| Compound | Space group | Case | Method | Remark | Result |
|---|---|---|---|---|---|
| Zr2CO | R-3m | +1% strain applied along the [0001] axis | OFR2 | - | electronic DOS in a window of about ±0.2 eV centered on the Fermi energy 0.303 states/eV per atom; Fermi-surface average of vF 6.513 10⁵ m/s; energy relative to the unstrained structure 0.797 meV per atom; uniaxial stress (tension positive) 2.426 GPa |
| GaAgZr2 | P4/mmm | - | SOGGA | without LO-TO splitting | ω_max(Γ) 221 1/cm |
| BaTiPb2O6 | P4mm | - | PBEsol | - | lowest optical-branch frequency at the BZ center (negative for an imaginary mode) -70.69 1/cm |
| Ta2Mg3CaN6 | P1 | - | HLE17 | - | electron effective mass m* 1.38 m_0 |
| Ag2KSbSe4 | I-42m | - | optB88-vdW | - | electronic DOS in a window of about ±0.2 eV centered on the Fermi energy 0.021 states/eV per atom |
| AuCuLu10 | I4/mmm | +1.2% strain applied along the [001] axis | r2SCAN | - | electronic DOS in a window of about ±0.4 eV centered on the Fermi energy 1.196 states/eV per atom; energy relative to the unstrained structure 0.903 meV per atom; uniaxial stress (tension positive) 0.830 GPa |
| TiSi2C3 | P3m1 | -1% strain applied along the [0001] axis | TM | - | mean atomic volume 11 Å^3/atom |
| GaAuCoTi | I-4m2 | under 4 GPa | rMS-RPBEl | - | electronic DOS in a window of about ±0.2 eV centered on the Fermi energy 0.374 states/eV per atom; Fermi-surface average of vF 3.229 10⁵ m/s; near-EF spin polarization 1.37 %; highest spin magnetic moment among all atomic sites 1.296 Bohr magnetons |
| IrCoNb2Zr2Si4 | C222 | - | r2SCAN | without LO-TO splitting | ω_max(Γ) 515 1/cm |
| GaY4N5 | Immm | - | SevenNet-0 (machine-learned potential) | - | B0 154 GPa |
| Mo | Im-3m | +1.5% strain applied along the [001] axis | HSE12s | - | electronic DOS in a window of about ±0.2 eV centered on the Fermi energy 0.452 states/eV per atom; Fermi-surface average of vF 9.402 10⁵ m/s |
| BaCdTiSe4 | P4/nbm | - | PBEsol | - | heat of formation -1.2 eV per atom |
| RuMo2Nb | Ama2 | - | r2SCAN | doubtful | electron-phonon coupling parameter 1.349; electronic mean free path ℓ at 300 K 1.333 nm |
| ScLuS2Br2 | Pmm2 | - | r2SCAN+D3(BJ) | - | lattice constant a 3.840 Å; b lattice parameter 5.177 Å; c-axis length 8.009 Å; D_calc 4.630 g/cm^3; average nearest-neighbor distance ⟨dNN⟩ 2.632 Å; avg. distance from Br to its 2 NNs 2.698 Å |
| SnNi2O4 | Fd-3m | cell parameters taken from Ni2GeO4 | HSE06 | - | computed band gap 2.3 eV |
| ZnLiSbO4 | I-4 | - | r2SCAN | - | lowest optical-branch frequency at the BZ center (negative for an imaginary mode) 144.2 1/cm |